delafossite CuAlO2 (space group R-3m), Cd substituting for Al, 1 in 7
functional: PBEsol+D3(BJ)
net magnetic moment of the simulation cell (spin only): 1 μ_B
highest spin magnetic moment among all atomic sites: 0.119 μ_B

monoclinic ferroelectric SnPS<sub>3</sub>, neutral P<sub>S</sub> defect (site 1 of 6), calculated in a cell of 40 atoms
functional: rVV10
remark: doubtful: the moment doesn't fit the electron count, so bands are partly filled on this k-mesh
net magnetic moment of the simulation cell (spin only): 0.743 μ_B
highest spin magnetic moment among all atomic sites: 0.119 μ_B